First-principles data

trigonal Cs2PuF6 (P-3m1)
functional: r2SCAN+U
n(F 2p) per atom summed over filled states: 5.6
normalized first moment of the occupied F 2p projected density of states about the VBM: -2.96 eV

orthorhombic ZrNiAl2 (Cmcm)
functional: r2SCAN meta-GGA
n(Zr 4d) per atom summed over filled states: 3.1
normalized first moment of the occupied Zr 4d projected density of states about EF: -2.41 eV
n(Ni 3d) per atom summed over filled states: 8.9
normalized first moment of the occupied Ni 3d projected density of states about EF: -2.66 eV
n(Al 3p) per atom summed over filled states: 2.4
normalized first moment of the occupied Al 3p projected density of states about EF: -3.47 eV

tetragonal BaPt4Ge4 (I4/m)
functional: r2SCAN meta-GGA
n(Ba 5p) per atom summed over filled states: 6.0
normalized first moment of the occupied Ba 5p projected density of states about EF: -14.23 eV
n(Pt 5d) per atom summed over filled states: 9.0
normalized first moment of the occupied Pt 5d projected density of states about EF: -4.09 eV
n(Ge 4s) per atom summed over filled states: 1.5
normalized first moment of the occupied Ge 4s projected density of states about EF: -9.54 eV

orthorhombic ScCoIn2 (Cmcm)
functional: r2SCAN meta-GGA
n(In 5p) per atom summed over filled states: 2.4
normalized first moment of the occupied In 5p projected density of states about EF: -3.11 eV

Ni2CrO2(BO3) (Pbam)
functional: r2SCAN+U
n(Ni 3d) per atom summed over filled states: 8.2
normalized first moment of the occupied Ni 3d projected density of states about the VBM: -3.14 eV
n(Cr 3d) per atom summed over filled states: 4.1
normalized first moment of the occupied Cr 3d projected density of states about the VBM: -2.28 eV
n(B 2p) per atom summed over filled states: 1.0
normalized first moment of the occupied B 2p projected density of states about the VBM: -6.13 eV

Co4Sn5 (P21/m)
functional: r2SCAN meta-GGA
n(Co 3d) per atom summed over filled states: 8.0
normalized first moment of the occupied Co 3d projected density of states about EF: -1.69 eV
n(Sn 5s) per atom summed over filled states: 1.4
normalized first moment of the occupied Sn 5s projected density of states about EF: -7.65 eV
n(Sn 5p) per atom summed over filled states: 2.7
normalized first moment of the occupied Sn 5p projected density of states about EF: -3.65 eV

cubic Na3AlP3O9N (P213)
functional: r2SCAN meta-GGA
n(Al 3p) per atom summed over filled states: 0.7
normalized first moment of the occupied Al 3p projected density of states about the VBM: -5.56 eV
n(P 3p) per atom summed over filled states: 1.2
normalized first moment of the occupied P 3p projected density of states about the VBM: -5.27 eV
n(O 2p) per atom summed over filled states: 5.1
normalized first moment of the occupied O 2p projected density of states about the VBM: -2.66 eV

Hf3Ni4Si2 (P-62m)
functional: r2SCAN meta-GGA
n(Hf 5d) per atom summed over filled states: 3.2
normalized first moment of the occupied Hf 5d projected density of states about EF: -2.77 eV
n(Ni 3d) per atom summed over filled states: 8.8
normalized first moment of the occupied Ni 3d projected density of states about EF: -2.17 eV
n(Si 3p) per atom summed over filled states: 3.1
normalized first moment of the occupied Si 3p projected density of states about EF: -3.47 eV

Ag2HgSnSe4 (Pmn21)
functional: r2SCAN+rVV10
n(Ag 4d) per atom summed over filled states: 9.8
normalized first moment of the occupied Ag 4d projected density of states about EF: -3.48 eV
n(Hg 5d) per atom summed over filled states: 10
normalized first moment of the occupied Hg 5d projected density of states about EF: -6.93 eV
n(Sn 5s) per atom summed over filled states: 1.3
normalized first moment of the occupied Sn 5s projected density of states about EF: -8.52 eV

rhombohedral Li4GaAl3O8 (R-3m)
functional: r2SCAN meta-GGA
n(O 2p) per atom summed over filled states: 5.2
normalized first moment of the occupied O 2p projected density of states about the VBM: -2.16 eV

tetragonal Sc2NiGa8 (P4/mmm)
functional: r2SCAN meta-GGA
n(Ga 4p) per atom summed over filled states: 2.1
normalized first moment of the occupied Ga 4p projected density of states about EF: -4.07 eV

orthorhombic KVO(SO4)2 (P212121)
functional: r2SCAN meta-GGA
n(K 3p) per atom summed over filled states: 6.0
normalized first moment of the occupied K 3p projected density of states about the VBM: -10.57 eV
n(V 3d) per atom summed over filled states: 2.9
normalized first moment of the occupied V 3d projected density of states about the VBM: -3.63 eV
n(S 3p) per atom summed over filled states: 1.2
normalized first moment of the occupied S 3p projected density of states about the VBM: -5.98 eV

monoclinic Mg6AgGa2 (C2/m)
functional: r2SCAN meta-GGA
n(Ag 4d) per atom summed over filled states: 9.9
normalized first moment of the occupied Ag 4d projected density of states about EF: -5.52 eV
n(Ga 4s) per atom summed over filled states: 1.7
normalized first moment of the occupied Ga 4s projected density of states about EF: -6.34 eV
n(Ga 4p) per atom summed over filled states: 3.6
normalized first moment of the occupied Ga 4p projected density of states about EF: -2.77 eV

orthorhombic SrNi5Sn3 (Cmcm)
functional: r2SCAN meta-GGA
n(Ni 3d) per atom summed over filled states: 9.0
normalized first moment of the occupied Ni 3d projected density of states about EF: -1.74 eV
n(Sn 5s) per atom summed over filled states: 1.5
normalized first moment of the occupied Sn 5s projected density of states about EF: -7.96 eV
n(Sn 5p) per atom summed over filled states: 3.2
normalized first moment of the occupied Sn 5p projected density of states about EF: -3.21 eV

triclinic CoOs(NH3)6(SCN)6 (P-1)
functional: r2SCAN+rVV10
n(N 2p) per atom summed over filled states: 4.0
normalized first moment of the occupied N 2p projected density of states about the VBM: -5.72 eV
n(H 1s) per atom summed over filled states: 0.4
normalized first moment of the occupied H 1s projected density of states about the VBM: -8.18 eV
n(S 3p) per atom summed over filled states: 4.2
normalized first moment of the occupied S 3p projected density of states about the VBM: -3.74 eV

cubic LaCu7O12 (Im-3)
functional: r2SCAN meta-GGA
n(La 5d) per atom summed over filled states: 1.1
normalized first moment of the occupied La 5d projected density of states about the VBM: -3.42 eV
n(La 4f) per atom summed over filled states: 0.2
normalized first moment of the occupied La 4f projected density of states about the VBM: -2.20 eV
n(Cu 3d) per atom summed over filled states: 9.0
normalized first moment of the occupied Cu 3d projected density of states about the VBM: -3.35 eV